Calculations on one impact of a neutral 50 eV Ar atom on β-phase Si₃N₄(0001) bearing NH₂ and NH at 6.0 and 6.0 per nm², after addition of HCl at 5.3 per nm² (perpendicular incidence, aimed 0.1 Å off the highest Si atom, path 1.22 Å from H (4.1 Å above the top) and 0.33 Å from H (3.1 Å above the top), substrate at 0 K, at maximum force on the projectile) with r2SCAN+rVV10 on r2SCAN geometries (remark: not checked against measurements; one trajectory, not a mean) yield a PE vs. resting slab + distant projectile of 10.11 eV.
Calculations on one impact of a neutral 25 eV Ar atom on hydroxylated monoclinic HfO2(-111), with 2.3 terminal OH and 2.3 bridging OH per nm² (incident along the normal, aimed at a point 0.1 Å from the highest Hf atom, on a line that passes 1.78 Å from O 0.7 Å below the top and 0.10 Å from Hf 1.7 Å below the top, slab at 0 K, at the moment of the greatest force on the projectile) with PBEsol on r2SCAN geometries (remark: not checked against measurements; one trajectory, not a mean) yield a PE vs. resting slab + distant projectile of 19.60 eV.